| compound | symmetry | case | theory | remark | highest optical phonon frequency at Γ [cm⁻¹] |
|---|---|---|---|---|---|
| Heusler Co₂MnGe | - | -4.5% biaxial strain in the (001) plane | PET-OMat-S (machine-learned potential) | without LO-TO splitting | 278 |
| Ni₅SiAs | P4/mmm | -1% uniaxial strain along [001] | DFT (PBEsol) | without LO-TO splitting | 330 |
| PbMgNa₂Se₄ | I4̄ | at 1 GPa | DFT (r2SCAN) | without LO-TO splitting | 316 |
| SnCdRhRu | F4̄3m | - | rev-vdW-DF2 | without LO-TO splitting | 192 |
| AuK₃C₄N₄ | R3c | - | DFT (PBEsol) | without LO-TO splitting | 2098 |
| ordered BeTe₀.₇₅Se₀.₂₅ | Amm2 | +2% biaxial strain in the (010) plane | HISS | without LO-TO splitting | 527 |
| chalcopyrite BeSiN2 | I-42d | at 10 GPa | DFT (r2SCAN) | without LO-TO splitting | 939 |
| CaMg5Se6 | C2/m | -1% biaxial strain in the (100) plane | DFT (PBEsol) | without LO-TO splitting | 318 |
| SnBaN₂ | I4̄2d | - | DFT (r2SCAN) | without LO-TO splitting | 679 |
| HfIn₂ZnO₆ | R3 | - | r2SCAN+D3(BJ) | without LO-TO splitting | 677 |
| Rb2AuAgSe2 | C2/m | - | optB88-vdW | without LO-TO splitting | 246 |
| WC-type niobium nitride | - | -3% uniaxial strain along [11-20], other dimensions held | hybrid DFT (HSE06) | without LO-TO splitting | 589 |
| CdCu₂GeTe₄ | I4̄2m | +1.6% uniaxial strain along [001] | DFT (PBEsol) | without LO-TO splitting | 219 |
| Zr₂Se | P6₃/mmc | - | DFT (r2SCAN) | without LO-TO splitting | 243 |
| ordered InP₀.₄As₀.₆ | Cm | at 6 GPa | PET-OMAD-S (machine-learned potential) | without LO-TO splitting | 354 |
| Heusler YAu2In | Fm-3m | - | DFT (PBEsol) | without LO-TO splitting | 152 |